## BAl5N6 [P3m1]
AM05 results
remark: doubtful: it includes the strain energy of another functional's geometry
formation energy: -1.3 eV/atom